Computed values

ZrMo3Se8 [R-3m, No. 166] was studied in r²SCAN+rVV10, where its average DOS within approximately ±0.4 eV of the Fermi level equals 0.534 states/eV per atom. Within WC, 1T-palladium diselenide ([0001] axis strained uniaxially by -2.4%) is found to have an average DOS within approximately ±0.2 eV of the Fermi level of 0.411 states/eV per atom and a mean Fermi speed of 5.318 10⁵ m/s.